Task: estimate the DFT-LDA result for wurtzite Al0.75Sc0.25N with La on 8.33% of the cation sites ((0001) film at -2% biaxial strain, one quasi-random Al32Sc12La4N48 cell) (remark: the same calculation in r2SCAN+rVV10 missed its lab check).
Answer: optical dielectric constant normal to the c-axis 5.75 and electronic contribution-only relative permittivity ε_∞,33, 3 ∥ c 5.90

Task: estimate the DFT (r2SCAN) result for wz-Al0.75Sc0.25N with O impurities on 6.25% of anion lattice sites, compensated by vacancies on 2.08% of cation lattice sites ((0001) growth plane, +2% biaxial strain, disorder represented by a single quasi-random Al35Sc12N45O3 supercell) (remark: the same calculation in r2SCAN+rVV10 missed its lab check).
Answer: optical dielectric constant normal to the c-axis 4.68 and electronic contribution-only relative permittivity ε_∞,33, 3 ∥ c 4.84

Task: estimate the DFT-LDA result for yttrium-doped wurtzite Al0.67Sc0.33N (8.33% of cation sites) ((0001) growth plane, +3% biaxial strain, disorder represented by a single quasi-random Al28Sc16Y4N48 supercell) (remark: the same calculation in r2SCAN+rVV10 missed its lab check).
Answer: optical dielectric constant normal to the c-axis 5.75 and electronic contribution-only relative permittivity ε_∞,33, 3 ∥ c 6.19

Q: What does r2SCAN+rVV10 give for scandium-doped wurtzite AlN (50% of cation sites) (no applied stress, one SQS realization with cell contents Al24Sc24N48) (remark: this method missed its lab check)?
A: The optical dielectric constant normal to the c-axis is 5.36 and the electronic contribution-only relative permittivity ε_∞,33, 3 ∥ c is 5.72.

Q: What does DFT (r2SCAN) give for Zn-Ti co-doped wurtzite AlN with 16.7% Zn and 16.7% Ti on the cation sites ((0001) growth plane, +3% biaxial strain, disorder represented by a single quasi-random Al32Zn8Ti8N48 supercell) (remark: the same calculation in r2SCAN+rVV10 missed its lab check)?
A: The optical dielectric constant normal to the c-axis is 5.34 and the electronic contribution-only relative permittivity ε_∞,33, 3 ∥ c is 5.67.

Q: What does DFT (PBEsol) give for yttrium-doped wurtzite GaN (16.7% of cation sites) ((0001) growth plane, -3% biaxial strain, disorder represented by a single quasi-random Ga40Y8N48 supercell) (remark: the same calculation in r2SCAN+rVV10 missed its lab check)?
A: The optical dielectric constant normal to the c-axis is 6.13 and the electronic contribution-only relative permittivity ε_∞,33, 3 ∥ c is 6.43.

Task: estimate the r2SCAN+rVV10 result for scandium-doped wurtzite GaN (33.3% of cation sites) ((0001) growth plane, -1% biaxial strain, disorder represented by a single quasi-random Ga32Sc16N48 supercell) (remark: this method missed its lab check).
Answer: optical dielectric constant normal to the c-axis 5.71 and electronic contribution-only relative permittivity ε_∞,33, 3 ∥ c 5.90

Task: estimate the DFT (PBEsol) result for wurtzite AlN with B on 8.33% of the cation sites, with the dopants filling whole columns along c (stress-free, Al44B4N48 cell) (remark: the same calculation in r2SCAN+rVV10 missed its lab check).
Answer: optical dielectric constant normal to the c-axis 4.62 and electronic contribution-only relative permittivity ε_∞,33, 3 ∥ c 4.84

Q: What does DFT (PBEsol) give for boron-doped wurtzite GaN (8.33% of cation sites) ((0001) growth plane, +3% biaxial strain, disorder represented by a single quasi-random Ga44B4N48 supercell) (remark: the same calculation in r2SCAN+rVV10 missed its lab check)?
A: The optical dielectric constant normal to the c-axis is 6.15 and the electronic contribution-only relative permittivity ε_∞,33, 3 ∥ c is 6.08.

Task: estimate the r2SCAN+rVV10 result for wurtzite Al0.67Sc0.33N with As on 2.08% of the anion sites (stress-free, one quasi-random Al32Sc16N47As cell) (remark: this method missed its lab check).
Answer: optical dielectric constant normal to the c-axis 5.10 and electronic contribution-only relative permittivity ε_∞,33, 3 ∥ c 5.39

Q: What does DFT (r2SCAN) give for Zn-Ti co-doped wurtzite AlN with 8.33% Zn and 8.33% Ti on the cation sites ((0001) growth plane, +3% biaxial strain, disorder represented by a single quasi-random Al40Zn4Ti4N48 supercell) (remark: the same calculation in r2SCAN+rVV10 missed its lab check)?
A: The optical dielectric constant normal to the c-axis is 4.78 and the electronic contribution-only relative permittivity ε_∞,33, 3 ∥ c is 5.14.

Task: estimate the r2SCAN+rVV10 result for wz-AlN with O impurities on 6.25% of anion lattice sites, compensated by vacancies on 2.08% of cation lattice sites (fully relaxed Al47N45O3 supercell) (remark: this method missed its lab check).
Answer: optical dielectric constant normal to the c-axis 4.09 and electronic contribution-only relative permittivity ε_∞,33, 3 ∥ c 4.26

Q: What does DFT (r2SCAN) give for wurtzite AlN with Ga on 8.33% of the cation sites and La on 8.33% of the cation sites (stress-free, one quasi-random Al40Ga4La4N48 cell) (remark: the same calculation in r2SCAN+rVV10 missed its lab check)?
A: The optical dielectric constant normal to the c-axis is 4.79 and the electronic contribution-only relative permittivity ε_∞,33, 3 ∥ c is 4.89.

Task: estimate the DFT-LDA result for Zn-Ti co-doped wurtzite GaN with 25% Zn and 25% Ti on the cation sites (no applied stress, one SQS realization with cell contents Ga24Zn12Ti12N48) (remark: the same calculation in r2SCAN+rVV10 missed its lab check).
Answer: optical dielectric constant normal to the c-axis 7.10 and electronic contribution-only relative permittivity ε_∞,33, 3 ∥ c 7.36

Task: estimate the DFT (PBEsol) result for wurtzite AlN with hafnium substituted on 6.25% of cation sites and a compensating cation-vacancy concentration of 2.08% of cation sites ((0001) growth plane, -2% biaxial strain, disorder represented by a single quasi-random Al44Hf3N48 supercell) (remark: the same calculation in r2SCAN+rVV10 missed its lab check).
Answer: optical dielectric constant normal to the c-axis 4.75 and electronic contribution-only relative permittivity ε_∞,33, 3 ∥ c 5.02

Task: estimate the DFT (PBEsol) result for yttrium-doped wurtzite GaN (33.3% of cation sites) (no applied stress, one SQS realization with cell contents Ga32Y16N48) (remark: the same calculation in r2SCAN+rVV10 missed its lab check).
Answer: optical dielectric constant normal to the c-axis 6.57 and electronic contribution-only relative permittivity ε_∞,33, 3 ∥ c 6.65